Simulation summary

Formula, Case, Method, Remark, Result
hydrolytic B-O cleavage of B(OH)2-OSi(OH)3 (a cluster representing borosilicate glass) by aqueous acid (H3O⁺), "6 added explicit waters, c(etchant) = 1 mol/L, along the associative path", r2SCAN-D4/SMD//B3LYP-D4, "this method missed its lab check; probably too high, as the hydronium must stay beside the bond", "Gibbs energy of the reactant complex relative to the separated reactants (25 °C) 5.7 kJ/mol; Gibbs energy of the first transition state relative to the separated reactants (B-O forms, 25 °C) 44.9 kJ/mol; Gibbs energy of the first intermediate relative to the separated reactants (adduct, 25 °C) 30.5 kJ/mol; Gibbs energy of the second intermediate relative to the separated reactants (adduct, 25 °C) 45.4 kJ/mol; Gibbs energy of the product complex relative to the separated reactants (25 °C) 16.8 kJ/mol"
"HF attack on the B-O bond of the [B(OH)3-OSiH3]⁻ cluster, a model of borosilicate glass, in water", "reactants plus 3 explicit H2O, etchant conc. 1 M, dissociative mechanism", PBE0-D3(BJ)/SMD//B3LYP-D4, this method missed its lab check, "Gibbs energy of the reactant complex relative to the separated reactants (25 °C) -0.8 kJ/mol; Gibbs energy of the first transition state relative to the separated reactants (B-O breaks, 25 °C) 18.9 kJ/mol; Gibbs energy of the intermediate relative to the separated reactants (with the bond broken and nothing in its place, 25 °C) -29.8 kJ/mol; Gibbs energy of the second transition state relative to the separated reactants (B-F forms, 25 °C) 10.7 kJ/mol; Gibbs energy of the product complex relative to the separated reactants (25 °C) -11.5 kJ/mol"
reaction in water of the HF2⁻ anion with the silicon nitride model compound Si(NH2)2(OH)-NHSiH3 to break the Si–N bond, "6 added explicit waters, c(etchant) = 1 mol/L, along the associative path", ωB97M-V/SMD//B3LYP-D4, this method missed its lab check, "Gibbs energy of the reactant complex relative to the separated reactants (25 °C) 6.8 kJ/mol; Gibbs energy of the first transition state relative to the separated reactants (Si-F forms, 25 °C) 19.9 kJ/mol; Gibbs energy of the first intermediate relative to the separated reactants (adduct, 25 °C) -32.9 kJ/mol; Gibbs energy of the second transition state relative to the separated reactants (3 H transfers, 25 °C) 38.4 kJ/mol; Gibbs energy of the second intermediate relative to the separated reactants (adduct, 25 °C) 17.8 kJ/mol; Gibbs energy of the third transition state relative to the separated reactants (Si-N breaks, 25 °C) 20.3 kJ/mol"
the aqueous cleavage of the Ta-O bond of TaO(OH)2-OTaO(OH)2 (a cluster model of Ta2O5) by OH⁻, "3 further explicit waters, etchant at 1 mol/L, hydrolysis", r2SCAN-D4/SMD//B3LYP-D4, "this method missed its lab check; includes the metal's uptake of water; the metal may hold too few waters; forms with a further bridge, which can be much lower, were left out", "Gibbs energy of the reactant complex relative to the separated reactants (25 °C) -135.0 kJ/mol; Gibbs energy of the transition state relative to the separated reactants (Ta-O breaks, 25 °C) -85.1 kJ/mol; Gibbs energy of the product complex relative to the separated reactants (25 °C) -91.9 kJ/mol"
"Ti-O bond scission of Ti(OSiH3)2(OH)-OSiH3 by water in aqueous solution, as a cluster model of Ti silicate", "+3 explicit H2O, pure H2O, hydrolysis", LC-ωPBE-D3(BJ)/SMD//B3LYP-D4, "this method missed its lab check; includes the metal's uptake of water; the metal may hold too few waters; forms with a further bridge, which can be much lower, were left out", "Gibbs energy of the reactant complex relative to the separated reactants (25 °C) 23.0 kJ/mol; Gibbs energy of the transition state relative to the separated reactants (Ti-O breaks, 25 °C) 52.1 kJ/mol; Gibbs energy of the product complex relative to the separated reactants (25 °C) 34.6 kJ/mol"
"breaking of the Ti-O bond in a cluster model of TiO2, Ti(OH)F2-OTi(OH)3, on reaction with HCl in the aqueous phase", "3 additional explicit water molecules, 1 M preassociated etchant, incoming ligand binds to the metal first", ωB97M-V/SMD//B3LYP-D4, "this method missed its lab check; includes the metal's uptake of water; the metal may hold too few waters; forms with a further bridge, which can be much lower, were left out", "Gibbs energy of the reactant complex relative to the separated reactants (25 °C) -43.7 kJ/mol; Gibbs energy of the intermediate relative to the separated reactants (with the bond whole and a new group other than water on the metal, 25 °C) -29.8 kJ/mol; Gibbs energy of the second transition state relative to the separated reactants (Ti-O breaks, 25 °C) -5.8 kJ/mol; Gibbs energy of the product complex relative to the separated reactants (25 °C) -28.2 kJ/mol"
HF-induced Zr–O bond scission in ZrF3-OSi(OH)3 (a cluster representing zirconium silicate) in water, "3 additional explicit waters, etchant concentration 1 mol/L, via initial coordination of the entering group to the metal", PBE0-D3(BJ)/SMD//B3LYP-D4, "this method missed its lab check; includes the metal's uptake of water; the metal may hold too few waters; forms with a further bridge, which can be much lower, were left out", "Gibbs energy of the reactant complex relative to the separated reactants (25 °C) -53.5 kJ/mol; Gibbs energy of the first transition state relative to the separated reactants (Zr-F forms and H transfer, 25 °C) -16.9 kJ/mol; Gibbs energy of the first intermediate relative to the separated reactants (with the bond whole and a new group other than water on the metal, 25 °C) -62.2 kJ/mol; Gibbs energy of the second transition state relative to the separated reactants (H transfer, 25 °C) -62.9 kJ/mol; Gibbs energy of the second intermediate relative to the separated reactants (with the bond whole and a new group other than water on the metal, 25 °C) -63.0 kJ/mol; Gibbs energy of the third transition state relative to the separated reactants (Zr-O breaks, 25 °C) -37.6 kJ/mol"
acid hydrolysis of the Si–N bond in the SiCN cluster model SiF3-N(CH3)2 by aqueous H3O⁺, "3 added explicit waters, c(etchant) = 1 mol/L, along the associative path", ωB97M-V/C-PCM//B3LYP-D4, this method missed its lab check, "Gibbs energy of the reactant complex relative to the separated reactants (25 °C) 45.2 kJ/mol; Gibbs energy of the first transition state relative to the separated reactants (Si-O forms and H transfer, 25 °C) 45.9 kJ/mol; Gibbs energy of the intermediate relative to the separated reactants (adduct, 25 °C) -23.5 kJ/mol; Gibbs energy of the second transition state relative to the separated reactants (Si-N breaks and H transfer, 25 °C) 18.9 kJ/mol; Gibbs energy of the product complex relative to the separated reactants (25 °C) -87.6 kJ/mol"
breaking of the Sn–O bond in the SnO2 model compound Sn(OH)3-OSn(OH)3 by the HO2⁻ ion (its O–O bond remaining unbroken) under aqueous conditions, "3 additional explicit waters, etchant concentration 1 mol/L, via initial coordination of the entering group to the metal", ωB97M-V/SMD//B3LYP-D4, "this method missed its lab check; includes the metal's uptake of water; the metal may hold too few waters; forms with a further bridge, which can be much lower, were left out", "Gibbs energy of the reactant complex relative to the separated reactants (25 °C) -128.7 kJ/mol; Gibbs energy of the first transition state relative to the separated reactants (Sn-O forms, 25 °C) -123.6 kJ/mol; Gibbs energy of the first intermediate relative to the separated reactants (with the bond whole and a new group other than water on the metal, 25 °C) -147.9 kJ/mol; Gibbs energy of the second intermediate relative to the separated reactants (with the bond whole and a new group other than water on the metal, 25 °C) -141.6 kJ/mol; Gibbs energy of the product complex relative to the separated reactants (25 °C) -108.0 kJ/mol"
aqueous cleavage of the Si-H bond of SiH2(NH2)-H (a cluster model of hydrogen-rich nitride or polysilazane) by F⁻, "3 added explicit waters, c(etchant) = 1 mol/L, along the associative path", LC-ωPBE-D3(BJ)/SMD//B3LYP-D4, this method missed its lab check, "Gibbs energy of the reactant complex relative to the separated reactants (25 °C) 31.9 kJ/mol; Gibbs energy of the first transition state relative to the separated reactants (Si-F forms, 25 °C) 50.1 kJ/mol; Gibbs energy of the first intermediate relative to the separated reactants (adduct, 25 °C) 42.4 kJ/mol; Gibbs energy of the second transition state relative to the separated reactants (H transfer, 25 °C) 52.0 kJ/mol; Gibbs energy of the second intermediate relative to the separated reactants (adduct, 25 °C) 31.9 kJ/mol; Gibbs energy of the third transition state relative to the separated reactants (Si-O forms, 25 °C) 70.8 kJ/mol"
the aqueous cleavage of the Ge-Ge bond of Ge(GeH3)(OH)F-GeH3 (a cluster model of germanium) by water, "3 further explicit waters, in pure water, associative path", r2SCAN-D4/SMD//B3LYP-D4, this method missed its lab check, "Gibbs energy of the reactant complex relative to the separated reactants (25 °C) 10.8 kJ/mol; Gibbs energy of the first intermediate relative to the separated reactants (adduct, 25 °C) 56.9 kJ/mol; Gibbs energy of the second transition state relative to the separated reactants (Ge-Ge breaks, 25 °C) 127.0 kJ/mol; Gibbs energy of the second intermediate relative to the separated reactants (with the bond broken and a new group on the center, 25 °C) 121.0 kJ/mol; Gibbs energy of the product complex relative to the separated reactants (25 °C) 9.2 kJ/mol"
SiH(SiH3)(OH)-SiH3 silicon model cluster with its Si-Si bond oxidized by CH3C(O)OOH + HF in aqueous solution, "multi-step oxidation pathway, 3 extra explicit waters, 1 mol L⁻¹ pre-associated etchant", LC-ωPBE-D3(BJ)/SMD//B3LYP-D4, this method missed its lab check, "Gibbs energy of the reactant complex relative to the separated reactants (25 °C) 13.7 kJ/mol; Gibbs energy of the first transition state relative to the separated reactants (Si-O forms and H transfer, 25 °C) 53.4 kJ/mol; Gibbs energy of the intermediate relative to the separated reactants (adduct, 25 °C) 50.5 kJ/mol; Gibbs energy of the second transition state relative to the separated reactants (Si-O forms, Si-Si breaks, O-O breaks and H transfer, 25 °C) 93.3 kJ/mol; Gibbs energy of the product complex relative to the separated reactants (25 °C) -508.7 kJ/mol"